Simulation summary

Compound & Space group & Method & Remark & Result \\
\hline
LiAsNF & R3m & SevenNet-0+D3(BJ) (machine-learned potential) & doubtful: it relaxed to a cell whose proportions differ from the given one's by over 8% & volume 13.8 Å³/atom \\
In2Ga3AlN6 & P3m1 & SevenNet-0 (machine-learned potential) & - & B0 162 GPa \\
FeCo2Pd & Pmm2 & DFT (PBE) & - & average DOS within approximately ±0.2 eV of the Fermi level 0.916 states/eV per atom; average electron speed at the Fermi level 2.627 10⁵ m/s; electron spin polarization in an energy window around EF -68.77 %; maximum local spin moment 2.670 μB \\
Ta2NbGe6 & C222 & rSCAN & - & volume 16.1 Å³/atom \\